compound & symmetry & case & functional & remark & result \\
\hline
paratellurite (TeO$_{2}$) & - & Ru incorporated on the Te sublattice (RuTe) & DD-RSH-CAM & this charge state isn't settled & Ru–O nearest-neighbour bond length for charge -1 1.92 Å; off-centre displacement of the Ru atom at charge -1 0.49 Å; Ru–O nearest-neighbour bond length for charge -3 1.96 Å; off-centre displacement of the Ru atom at charge -3 0.20 Å; Ru–O nearest-neighbour bond length for charge -4 2.01 Å; off-centre displacement of the Ru atom at charge -4 0.19 Å \\
amorphous Al$_{2}$O$_{3}$ with 7.2 OH/nm² & - & reaction O-H* + AlMe2(OiPr) → O-AlMe2* + iPrOH (AlMe2(OiPr) = isopropoxodimethylaluminium) at a full inhibitor layer of aniline (bound by aniline + OH* → C6H6N* + H2O; 4.5 per nm²), slab cell with a surface area of 1.11 nm² & HSE06-D3(BJ)//r2SCAN+rVV10 & not checked against measurements; one patch of a glass that a learned potential made; the slab has a lower form & reaction energy with the products still adsorbed, referenced to the separated reactants -0.73 eV; reaction energy from the separated reactants to the separated products -0.72 eV \\
α-cristobalite SiO$_{2}$(101) with surface densities of 2.4 × 10^14 cm⁻² OSiMe3 and 2.4 × 10^14 cm⁻² OH & - & etch step (*O)Si(CH3)3 + HCl(g) → *OH + SiCl(CH3)3(g) (HCl breaking the last Si-O back bond), A = 1.63 nm² per surface cell & transition-state theory on ωB97M-V//r2SCAN+rVV10 with a CCSD(T) cluster correction & r2SCAN+rVV10 missed its lab check on barriers & log10 of the rate per vacant site in s⁻¹ for barrier crossing from the gas phase, 1 Torr and 25 °C -23.9; log10 of the rate per vacant site in s⁻¹ for barrier crossing from the gas phase, 1 Torr and 250 °C -12.7; log10 of the rate per vacant site in s⁻¹ for barrier crossing from the gas phase, 1 Torr and 600 °C -6.8; log10 k$_{ads}$→TS (s⁻¹) at 25 °C, adsorbed state as reactant -20.8; log10 k$_{ads}$→TS (s⁻¹) at 250 °C, adsorbed state as reactant -6.8; log10 k$_{ads}$→TS (s⁻¹) at 600 °C, adsorbed state as reactant 0.6 \\
gas-phase reaction CH3NH2 → CH2NH + H2 & - & - & r2SCAN+rVV10//PBE0-D3(BJ) & the same calculation in ωB97M-V missed its lab check on main-group barriers & activation enthalpy at 298 K (one step) 407.0 kJ/mol \\
zinc-blende InP & F-43m & Zr on In's site, charge +1, no free-carrier scattering, 1e20 defects/cm³ & PBEsol (partly with r2SCAN force constants) + T-matrix and Boltzmann transport & the same calculation in r2SCAN missed its lab check on dopants that give free carriers & κ$_{L}$ (300 K, defect mass perturbation only) 45.0 W m-1 K-1 \\
V_O in a-In-Ga-Zn-O (In:Ga:Zn = 1:3:2) & - & N = 168 atoms, sample 4 & HSE06 (relaxed in HSE06) + transition-state theory with r2SCAN prefactors & a learned potential made the glass; not checked against measurements; corrected for the glass's own relaxation & log₁₀(D / cm² s⁻¹) in charge state +2 at 100 °C -21.4; log₁₀(D / cm² s⁻¹) in charge state +2 at 200 °C -17.0; log₁₀(D / cm² s⁻¹) in charge state +2 at 300 °C -14.2; log₁₀(D / cm² s⁻¹) in charge state +2 at 400 °C -12.3 \\
O-deficient t-HfO$_{2}$ (P42/nmc) with 1.56% of O sites vacant and uncompensated & - & unstrained Hf$_{32}$O$_{63}$ supercell & r2SCAN+rVV10 & this method missed its lab check & energy above the polar orthorhombic phase (Pca2_1) 77.7 meV per formula unit \\
bixbyite Y$_{2}$O$_{3}$ & - & Ir incorporated on the Y sublattice (IrY), substitutional site 8a, coordination number 6 with O ligands, mean bond length at the site 2.28 Å & HSE06 hybrid DFT & spin-orbit coupling matters here, and is left out; less sure for a partly filled d or f shell; the host's gap may be too narrow & ε(+3/+2) − E$_{v}$ 0.81 eV; E$_{c}$ − ε(+3/+2) 4.84 eV; ε(+2/+1) − E$_{v}$ 1.64 eV; E$_{c}$ − ε(+2/+1) 4.02 eV; ε(+1/0) − E$_{v}$ 2.58 eV; E$_{c}$ − ε(+1/0) 3.08 eV \\
amorphous In-Zn mixed oxide with a molar In-to-Zn ratio of 1:1 & - & O atom (bonded to 3 In and 1 Zn; 2.90 Å from the defect) at an O vacancy (charge 0; the missing O was bonded to 3 In and 1 Zn; nearest metals In at 2.0 Å, In at 2.4 Å, Zn at 2.6 Å, In at 2.8 Å and Zn at 3.4 Å) & r2SCAN meta-GGA & such values missed their lab check; a learned potential made the glass & NQCC C_Q for ¹⁷O -1.58 MHz; asymmetry η$_{Q}$ of the quadrupole coupling tensor 0.78 \\
aqueous half-reaction [Co(NH3)2(H2O)4]³⁺ + e⁻ ⇌ [Co(NH3)2(H2O)4]²⁺ & - & - & r2SCAN-D4/SMD//B3LYP-D4 with no outer waters and a literature proton hydration energy & the same calculation in ωB97M-V/SMD missed its lab check; the method's mean absolute error on like measurements is 0.26 V & standard electrode potential relative to the standard hydrogen electrode (SHE) 1.23 V \\
CH3NC(CH3)N adsorbed on Al-terminated RuAl(100) & - & - & rev-vdW-DF2 & the program warned about an electronic state & Bader net charge Q$_{ads}$ -1.68 e; adsorption-induced work function change at a coverage of one adsorbate per 1.07 nm² -0.32 eV; harmonic ν$_{max}$ of the adsorbate 3053 cm-1 \\
GaN (P63mc) with Mg on 1.39% of the Ga sites (6.1×10²⁰ cm⁻³) & - & periodic array of neutral dopants, at the undoped r2SCAN lattice & r2SCAN meta-GGA & not checked against measurements & average linear lattice strain if the cell were allowed to relax 0.050 %; lattice strain parallel to c on releasing the cell constraint 0.064 %; relative change in lattice parameter perpendicular to c at zero stress 0.043 %; doping-induced linear strain coefficient β (ε = βN) 0.82 Å^3; calculated energy gap change attributable purely to doping-induced lattice strain -0.011 eV \\